DFT results

1. Li2SiN2 [P-3m1, trigonal]: r2SCAN cell volume per atom 7.9 A^3/atom